| Compound | Symmetry | System | Theory | Remark | Surface energy [J m⁻²] |
|---|---|---|---|---|---|
| Zn5S3Se2 | R3m | (11-20) surface, 7.7 Å film | DFT (PBEsol) | - | 0.43 |
| monoclinic Cd4 S1 Se3(010) surface | Cm | 6.5 Å thin film | SevenNet-l3i5 (machine-learned potential) | - | 0.27 |
| monoclinic Rh1 Ru1(001) surface | C2/m | 4.1 Å thin film | SevenNet-0 (machine-learned potential) | - | 2.01 |
| tetragonal Cu2 Se2 Tl1(100) surface | I4/mmm | 5.7 Å thin film | BLYP | doubtful: it includes the strain energy of another functional's geometry | -0.01 |